Computed values

At the r2SCAN-D4//ωB97X-D3(BJ) level, the TiCl + F⁻ channel of DEA to gaseous TiFCl (remark: not checked against measurements) shows a thermochemical reaction threshold ΔE(0 K) of 3.11 eV.

According to B2GP-PLYP-D3(BJ)//ωB97X-D3(BJ), the gas-phase electron-impact dissociative ionization e + SbBr3 → SbBr2⁺ + Br + 2e (remark: not checked against measurements) has a thermochemical reaction threshold ΔE(0 K) of 10.79 eV.

According to r2SCAN-D4//ωB97X-D3(BJ), the gas-phase dissociative ionization e⁻ + SnO(OH) → Sn(OH) + O⁺ + 2 e⁻ (remark: not checked against measurements) has a thermochemical reaction threshold ΔE(0 K) of 17.41 eV.

According to r2SCAN-D4//ωB97X-D3(BJ), the gas-phase ion-pair formation e⁻ + CoCl2(tmeda) → CoCl(tmeda)⁺ + Cl⁻ + e⁻ (tmeda: tetramethylethylenediamine) (remark: not checked against measurements) has a thermochemical reaction threshold ΔE(0 K) of 6.16 eV.

At the r2SCAN-D4//ωB97X-D3(BJ) level, the gas-phase dissociative electron attachment e⁻ + SeCl(NEtMe) → Se(NEtMe)⁻ + Cl (remark: not checked against measurements) shows a thermochemical reaction threshold ΔE(0 K) of 1.21 eV.

According to ωB97M-V//ωB97X-D3(BJ), the gas-phase dissociative ionization e⁻ + TiH2F2 → TiHF2⁺ + H + 2 e⁻ (remark: not checked against measurements) has a thermochemical reaction threshold ΔE(0 K) of 11.38 eV.

At the B2GP-PLYP-D3(BJ)//ωB97X-D3(BJ) level, the gas-phase dissociative electron attachment e⁻ + P(tBu)Cl2 → PCl2⁻ + tBu (remark: not checked against measurements) shows a thermochemical reaction threshold ΔE(0 K) of 1.20 eV.

At the ωB97M-V//ωB97X-D3(BJ) level, the gas-phase dissociative ionization e⁻ + ZnMeCl → ZnMe⁺ + Cl + 2 e⁻ (remark: not checked against measurements) shows a thermochemical reaction threshold ΔE(0 K) of 11.95 eV.

At the CCSD(T)//ωB97X-D3(BJ) level, the gas-phase ion-pair formation e⁻ + Pd(allyl) → Pd⁺ + allyl⁻ + e⁻ (remark: not checked against measurements) shows a thermochemical reaction threshold ΔE(0 K) of 9.52 eV.

According to CCSD(T)//ωB97X-D3(BJ), the gas-phase dissociative electron attachment e⁻ + SiH3(OMe) → SiH2(OMe)⁻ + H (remark: not checked against measurements) has a thermochemical reaction threshold ΔE(0 K) of 2.63 eV.

According to CCSD(T)//ωB97X-D3(BJ), the gas-phase dissociative electron attachment e⁻ + LaCl2(SMe) → LaCl(SMe)⁻ + Cl (remark: not checked against measurements; spin-contaminated) has a thermochemical reaction threshold ΔE(0 K) of 4.08 eV.

At the B2GP-PLYP-D3(BJ)//ωB97X-D3(BJ) level, the gas-phase reaction e + InH2 → InH + H⁺ + 2e (remark: not checked against measurements) shows a thermochemical reaction threshold ΔE(0 K) of 14.88 eV.